r²SCAN run on orthorhombic Ti₂Pt₃Ni₃ [Pmmm, no. 47], +0.5% uniaxial deformation along [010] finished: distance from platinum to the furthest atom in its first coordination sphere = 2.733 Å, mean transverse strain ε_trans = -0.168 %